Calculated properties

Ti3Mo2Al (space group P4/mmm), neutral N at an interstitial site (N(i)), 24 atoms per supercell; r²SCAN; displacement d_max of the most displaced host atom 0.322 angstrom
BaGeOsO6 (space group P312), neutral interstitial Ba (Ba(i)), 27 atoms per supercell; r²SCAN; displacement d_max of the most displaced host atom 0.437 angstrom